DFT results

Na2BeSiO4 [#82]
functional: r2SCAN
electronic permittivity: 2.53
lowest optical vibration: 129 cm⁻¹
highest vibration at Γ, with the longitudinal shift: 1048 cm⁻¹
polar coupling factor 1/ε∞ − 1/ε0: 0.262